the Si vacancy on Si-terminated fluorite NiSi2(111) (unreconstructed, termination with the lowest surface energy) was studied in RPBE (remark: the same calculation in r2SCAN missed its lab check on pure metals' adatoms; which defect holds an off-stoichiometry is unsure; this ideal face wouldn't be stable in equilibrium), where its sum of formation and migration energies for diffusion, stoichiometric composition at 300 °C equals 1.62 eV.